First-principles data

We ran PBEsol on HSE06 geometries on Al_Si in β-trisilicon tetranitride (charge 0, spin 1/2, about Cs symmetry, nucleus: N with 2 Si at 1.77 Å and 1 Al at 1.91 Å, with the most spin) and found that its ¹⁴N isotropic hyperfine coupling constant is 11.7 MHz, its dipolar hyperfine coupling T of ¹⁴N (A∥ = A_iso + 2T) is 21.6 MHz, its quadrupolar coupling constant CQ for nitrogen-14 is 1.81 MHz and its net spin within the atom's Voronoi cell is 0.441 electrons.

When P on N's site next to a vacancy of N in wurtzite GaN in P63mc (charge 0, spin 1/2, about Cs symmetry, nucleus: N with 4 Ga at 1.93 to 1.97 Å, 4.69 Å from the atom with the most spin) is calculated with HSE, the ¹⁴N isotropic hyperfine coupling constant is 29.8 MHz, the dipolar hyperfine coupling T of ¹⁴N (A∥ = A_iso + 2T) is 3.67 MHz, the quadrupolar coupling constant CQ for nitrogen-14 is -0.15 MHz, the quadrupole asymmetry parameter is 0.40, the net spin within the atom's Voronoi cell is 0.078 electrons and the local s-channel spin population (PAW-sphere projection) is 0.010 electrons.